Simulation summary

| compound | symmetry | case | method | remark | result |
|---|---|---|---|---|---|
| Ge2 Ni2 Th1 | I4/mmm, no. 139 | biaxial ε$_∥$ = +0.75%, (001) plane | SevenNet-l3i5 (machine-learned potential) | - | lowest zone-centre optic mode frequency (negative when imaginary) -54.35 1/cm |
| Al2NP | P3m1 | - | GGA-PBE | - | Voigt–Reuss–Hill shear modulus 56.74 GPa; Hill-averaged Young's modulus 145.5 GPa; elastic stiffness constant C$_{11}$ 179.2 GPa; elastic stiffness constant C$_{12}$ 76.83 GPa; elastic stiffness constant C$_{13}$ 61.54 GPa; elastic stiffness constant C$_{33}$ 248.7 GPa |
| Bi2 In1 N3 | I4/mmm, no. 139 | - | PET-OMAD-S (machine-learned potential) | - | lowest zone-centre optic mode frequency (negative when imaginary) -192.6 1/cm |
| cubic Cs$_3$Sb | - | under uniaxial strain of -1.2% in the [110] direction | GGA-PBEsol | without LO-TO splitting | highest optical phonon frequency at Γ 75 1/cm |
| N2 Ta1 V1 | P4/mmm, no. 123 | at 2.5 GPa | GGA-PBEsol | - | lattice parameter a 3.004 Å; unit-cell parameter c 4.236 Å; calculated density 11.29 g/cm3; mean NN distance 2.118 Å |
| Ga4SeS3 | P3m1 | +1.2% biaxial strain in the (0001) plane | PBE+D3(BJ) | - | m$_h$* (harmonic average over directions) 0.319 m0; strain energy per atom 2.249 meV atom⁻¹; mean in-plane normal stress in the tension-positive convention 1.457 GPa |
| Al1 Ga1 In4 P6 | Cm, no. 8 | under uniaxial strain of -1.5% in the [100] direction | GGA-PBEsol | - | longest P–X distance (X = first-shell neighbor) 2.530 Å; avg. transverse strain ε$_T$ 0.517 % |
| Co6 Ta1 W1 | P4/mmm, no. 123 | biaxial ε$_∥$ = -3.6%, (001) plane | GGA-PBEsol | - | lattice parameter a 3.440 Å; unit-cell parameter c 7.382 Å; calculated density 13.66 g/cm3; mean NN distance 2.432 Å; shortest Ta nearest-neighbour distance 2.432 Å; longest Ta–X distance (X = first-shell neighbor) 2.553 Å |